Crystal  Symmetry  System  Theory  Remark  Result
PbSiGe2  Pmm2, No. 25  Sb_Pb, site fraction 1/8  DFT-PBE  -  density of states within about 0.4 eV of the Fermi level 0.161 states/eV per atom
CaGeSi (11-20)  R3m, No. 160  thickness t = 11.8 Å  DFT-PBE  -  surface energy 0.87 J/m2
Ta6NiZn  Pm-3  Mg substituting for Zn, 1 in 4  optB88-vdW  doubtful: it includes the strain energy of another functional's geometry  substitution energy 1.07 eV
In2TeS  -  2D slab  DFT-r2SCAN  -  theoretical band gap 1.86 eV
Ga6PAs2Sb3  Pm  neutral Ga vacancy (site 5 of 6), 24-atom cell, from the pure elements  DFT-PBEsol  doubtful  defect formation energy 1.62 eV
TaWMoP3  P3m1, No. 156  C_P (next to 3 Ta and 3 W), site fraction 1/12  DFT-PBEsol  -  density of states within about 0.4 eV of the Fermi level 0.392 states/eV per atom
tetradymite-type Sb2SeTe2  -  2D slab, 1-layer  HSEsol  -  electron affinity 4.26 eV
MgZn3Cd2O6  Cm, No. 8  -  PBE+D3  -  volume 13.7 Å³/atom
MnCoPdNi (110)  Pmm2, No. 25  thickness t = 8.6 Å  SevenNet-0 (machine-learned potential)  -  surface energy 1.16 J/m2
YIn2N3  Immm, No. 71  -  vdW-DF-C09  -  volume 13.4 Å³/atom
Ga2PAs (11-20)  R3m, No. 160  thickness t = 9.7 Å  DFT (LDA)  -  electron affinity 4.56 eV
TiMoC2  R-3m, No. 166  -  DFT-r2SCAN  -  lattice constant a 3.055 Å; lattice constant c 15.15 Å; density 6.827 g/cm³; mean distance to the nearest neighbour 2.164 Å; shortest distance between two atoms 2.159 Å